gaseous MoMeCl4, name: tetrachloro(methyl)molybdenum; ωB97X-D3(BJ); Hirshfeld charge on Mo 0.66 e; q_Hirshfeld(CH₃) -0.06 e; minimum Hirshfeld atomic charge q(Cl) -0.18 e; most positive Hirshfeld charge on a single Cl atom -0.09 e; Hirshfeld spin population on the Mo atom 0.81; CH3 spin population (Hirshfeld) -0.01
(0001) face of ruthenium with 25% of its hcp hollows filled by oxygen in a 2×2 superstructure, C atom (bonded to 3 H and S) of intact adsorbed MeSH, coverage 0.99 per nm²; PBEsol ΔSCF on r2SCAN+rVV10 geometries (remark: its lab check passed, but had no case like this); binding energy of the C 1s photoemission line (zero at the Fermi level, calibrated using one measured line) 284.76 eV